Calculated properties

formula; symmetry; method; remark; energy relative to the composition-weighted average of NbN and NbC in their P63/mmc forms [meV atom⁻¹]
Nb6C5N; P-31m, trigonal; SCAN; doubtful: it includes the strain energy of another functional's geometry; -7.032